Calculated properties

[r2SCAN+rVV10] amorphous Zn56Ge30W14 oxide (remark: a learned potential made the glass): optical dielectric constant = 3.64, εs = 11.1
[r2SCAN+rVV10] amorphous Si55La36Mg9 oxide (remark: a learned potential made the glass): optical dielectric constant = 3.02, εs = 12.1